First-principles data

TASK on r2SCAN geometries gives bulk AlAs (F-43m) in which S substitutes for 6.25% of the As (N_S = 1.4×10²¹ cm⁻³) (periodic neutral impurities, r2SCAN lattice of the undoped host, spin-orbit coupling neglected) (remark: not checked against measurements) an electron Fermi energy referenced to the conduction band edge of 0.533 eV. LAK on r2SCAN geometries predicts that ZnO (space group P63mc) doped with 2.6×10²¹ cm⁻³ Ti (6.25% of the Zn sublattice) (neutral dopant array, unrelaxed cell (undoped r2SCAN lattice), site symmetry m, SOC off) (remark: not checked against measurements; another form is close in energy, and other methods may prefer it) has an EF − E_CBM of the pure host at equal electron concentration with a homogeneous compensating background charge of 1.746 eV. TASK on r2SCAN geometries predicts that Ti_Zn-doped Zn2SnO4 (P4122) at 12.5% site fraction, 3.1×10²¹ Ti/cm³ (periodically repeated neutral dopants, site with 6 O neighbors, r2SCAN lattice constants of the pristine host, no SOC) (remark: not checked against measurements; dopant states pin the Fermi level, so the carrier count is an estimate) has an EF − EC (rigid-band approximation, undoped host at the same electron concentration) of 1.522 eV and a DOS(EF) of the pristine host under equivalent rigid-band electron doping of 2.9e+21 per eV per cm³. TASK on r2SCAN geometries predicts that hexagonal InN (P63mc) in which O substitutes for 2.78% of the N (dopant concentration 8.9×10²⁰ cm⁻³) (periodic neutral impurities, r2SCAN lattice of the undoped host, spin-orbit coupling neglected) (remark: not checked against measurements) has an electron Fermi energy referenced to the conduction band edge of 1.529 eV. HSE06 on r2SCAN geometries predicts that bulk GaSb (F-43m) in which Te substitutes for 6.25% of the Sb (N_Te = 1.1×10²¹ cm⁻³) (non-SOC calculation, ordered array of charge-neutral dopants, undoped r2SCAN+rVV10 cell parameters) (remark: not checked against measurements; the sampled k-points may miss some valleys) has an EF − E_CBM of the pure host at equal electron concentration with a homogeneous compensating background charge of 0.612 eV. LAK on r2SCAN geometries gives Hf-doped InAs (F-43m, 5.6×10²⁰ cm⁻³, 3.12% of In sites substituted) (non-SOC calculation, ordered array of charge-neutral dopants, undoped r2SCAN+rVV10 cell parameters) (remark: not checked against measurements; the band is ill-defined, so it's taken as rigid; the sampled k-points may miss some valleys; dopant states pin the Fermi level, so the carrier count is an estimate) an electron Fermi energy referenced to the conduction band edge of 0.908 eV. DFT-r2SCAN gives rutile GeO2 (P42/mnm) with Cl on 3.12% of the O sites (2.2×10²¹ cm⁻³) (periodic array of neutral dopants, at the undoped r2SCAN lattice, no spin-orbit coupling) (remark: not checked against measurements) an EF − EC (rigid-band approximation, undoped host at the same electron concentration) of 1.567 eV and a DOS(EF) of the pristine host under equivalent rigid-band electron doping of 3e+21 per eV per cm³. DFT-r2SCAN gives α-phase Ga2O3 (space group R-3c) with 3.12% of the Ga atoms replaced by Zr (1.3×10²¹ cm⁻³) (periodic neutral impurities, r2SCAN lattice of the undoped host, spin-orbit coupling neglected) (remark: not checked against measurements) an electron Fermi energy referenced to the conduction band edge of 1.230 eV. LAK on r2SCAN geometries predicts that Ta-substituted cubic SrTiO3 (Pm-3m) ([Ta] = 6.2×10²⁰ cm⁻³, 3.7% of Ti sites) (periodic neutral impurities, r2SCAN lattice of the undoped host, spin-orbit coupling neglected) (remark: not checked against measurements; forms that distort the whole host were lower) has an EF − EC (rigid-band approximation, undoped host at the same electron concentration) of 0.108 eV and a DOS(EF) of the pristine host under equivalent rigid-band electron doping of 9.5e+21 per eV per cm³. LAK on r2SCAN geometries predicts that the P42/mnm phase of SnO2 in which iodine substitutes for 1.04% of the oxygen atoms (5.7×10²⁰ dopants per cm³) (neutral dopant array, unrelaxed cell (undoped r2SCAN lattice), site symmetry m, SOC off) (remark: not checked against measurements; another form is close in energy, and other methods may prefer it) has an EF − E_CBM of the pure host at equal electron concentration with a homogeneous compensating background charge of 0.862 eV. LAK on r2SCAN geometries gives cubic ZnS (F-43m) with Cl on 1.56% of the S sites (4.0×10²⁰ cm⁻³) (periodic array of neutral dopants, at the undoped r2SCAN lattice, no spin-orbit coupling) (remark: not checked against measurements) an electron Fermi energy referenced to the conduction band edge of 0.656 eV. TASK on r2SCAN geometries predicts that bulk GaP (F-43m) in which Se substitutes for 6.25% of the P (N_Se = 1.5×10²¹ cm⁻³) (periodic neutral impurities, r2SCAN lattice of the undoped host, spin-orbit coupling neglected) (remark: not checked against measurements; the sampled k-points may miss some valleys) has an electron Fermi energy referenced to the conduction band edge of 0.347 eV. DFT-r2SCAN predicts that Si-doped AlP (F-43m, 3.8×10²⁰ cm⁻³, 1.56% of Al sites substituted) (periodic neutral impurities, r2SCAN lattice of the undoped host, spin-orbit coupling neglected) (remark: not checked against measurements) has an EF − E_CBM of the pure host at equal electron concentration with a homogeneous compensating background charge of 0.234 eV. TASK on r2SCAN geometries gives Sb-substituted cubic SrTiO3 (Pm-3m) ([Sb] = 6.2×10²⁰ cm⁻³, 3.7% of Ti sites) (periodic neutral impurities, r2SCAN lattice of the undoped host, spin-orbit coupling neglected) (remark: not checked against measurements; forms that distort the whole host were lower) an EF − E_CBM of the pure host at equal electron concentration with a homogeneous compensating background charge of 0.103 eV. LAK on r2SCAN geometries predicts that cubic SrTiO3 (Pm-3m) with Ta at 6.25% of the Ti positions and a dopant density of 1.0 × 10²¹ /cm³ (periodic neutral impurities, r2SCAN lattice of the undoped host, spin-orbit coupling neglected) (remark: not checked against measurements; forms that distort the whole host were lower) has an electron Fermi energy referenced to the conduction band edge of 0.152 eV. DFT-r2SCAN predicts that α-Ga2O3 (R-3c) with Si on 3.12% of the Ga sites (1.3×10²¹ cm⁻³) (periodic array of neutral dopants, at the undoped r2SCAN lattice, no spin-orbit coupling) (remark: not checked against measurements) has an EF − E_CBM of the pure host at equal electron concentration with a homogeneous compensating background charge of 1.284 eV.